Simulation summary

PBE+D3(BJ) run on CrSiTe₃ [R-3], I on the Te site (I_Te), sublattice concentration 1/18 (remark: doubtful: the moment doesn't fit the electron count, so bands are partly filled on this k-mesh) finished: M_tot per cell = 17.87 μ_B, maximum spin magnetic moment on a single atom = 3.006 μ_B
PBE run on ordered Mg₀.₂₅Zn₀.₇₅O [R3m], neutral Zn-site vacancy (V_Zn) (site 3 of 3), supercell of 32 atoms finished: M_tot per cell = 1.925 μ_B, maximum spin magnetic moment on a single atom = 0.343 μ_B
r²SCAN run on Li₃Cl₂Br [P3m1], Te on the Br site (Te_Br) (site 2 of 2), sublattice concentration 1/8 finished: M_tot per cell = 1 μ_B, maximum spin magnetic moment on a single atom = 0.356 μ_B
PBEsol run on GeBiSbTe₄, Sn on the Sb site (Sn_Sb) in a sheet, sublattice concentration 1/4 (remark: doubtful) finished: M_tot per cell = 0.178 μ_B, maximum spin magnetic moment on a single atom = 0.012 μ_B
PBEsol run on Ta2O5 [Cmmm], N substituting for O (site 2 of 3), 20% N (remark: doubtful: the moment doesn't fit the electron count, so bands are partly filled on this k-mesh) finished: M_tot per cell = 0.806 μ_B, maximum spin magnetic moment on a single atom = 0.469 μ_B
r²SCAN run on Mg3F2Br4 [I4/mmm], Se substituting for Br, 1 in 16 finished: M_tot per cell = 1 μ_B, maximum spin magnetic moment on a single atom = 0.503 μ_B
PBEsol run on GaLiCs₂F₆ [P-3m1], neutral Cs-site vacancy (V_Cs), supercell of 30 atoms finished: M_tot per cell = 1 μ_B, maximum spin magnetic moment on a single atom = 0.061 μ_B
LDA run on ordered In₀.₅Ga₀.₅Se [P-3m1], Pb on the In site (Pb_In), 12.5% Pb-doped, under -1.2% (0001) epitaxial strain (remark: doubtful: the moment doesn't fit the electron count, so bands are partly filled on this k-mesh) finished: M_tot per cell = 0.556 μ_B, maximum spin magnetic moment on a single atom = 0.177 μ_B